{"compound": "NaLiTl intermetallic", "space_group": "Cmcm", "method": "r2SCAN meta-GGA", "magnetic moment per atom [Bohr magnetons per atom]": 0.00}
{"compound": "magnesium manganese antimonide (MgMn₂Sb₂)", "space_group": "P3̄m1", "method": "r2SCAN+rVV10", "me* [m_0]": 0.67}
{"compound": "Tl₂HgGeS₄", "space_group": "I4̄2m", "method": "r2SCAN meta-GGA", "D_calc [g/cm3]": 6.62, "cohesive energy [eV atom⁻¹]": 2.96}
{"compound": "lithium bismuth copper chloride (Li₂BiCuCl₆)", "space_group": "R3", "method": "r2SCAN+rVV10", "frequency of the lowest-lying optic mode at the zone centre [cm⁻¹]": 60, "highest Γ-point phonon frequency including LO–TO splitting [cm⁻¹]": 327}